| crystal | system | functional | shortest distance from the molecule's S to the sheet's H [Å] | longest S-H bond length in the molecule [Å] | largest displacement of an atom of the sheet [Å] | net spin moment [μB] |
|---|---|---|---|---|---|---|
| one H2S molecule interacting with a free-standing graphene sheet with a ring hexavacancy whose 6 edge atoms are each bonded to one H atom | in its physisorption well | r2SCAN+rVV10 | 3.09 | 1.343 | 0.17 | 0.00 |